DFT results

formula; method; remark; lattice constant c [angstrom]; experiment
moncheite (PtTe2); r²SCAN; doubtful; 5.479; a = 4.01, c = 5.2 Å (CdI2 type (C6))